Calculated properties

InAlNSb (space group P2₁/m, #11)
functional: PBEsol
elastic Debye temperature: 243.4 K